Computed values

Compound	Case	Theory	Remark	Electric quadrupole coupling constant C_Q of the O-17 nucleus [MHz]
amorphous InGaZnO4 (a-InGaZnO4)	O atom (bonded to 1 Ga and 3 Zn; 3.16 Å from the defect) at interstitial H (charge -1; as a hydroxyl; nearest metals Zn at 2.5 Å, Zn at 2.6 Å, In at 2.6 Å, In at 2.8 Å and Ga at 2.9 Å)	LAK on r²SCAN geometries	such values missed their lab check; a learned potential made the glass; metals trap two of the electrons, and in HSE06 such forms are almost never as stable as charge +1; includes a lasting rearrangement of the glass	-2.19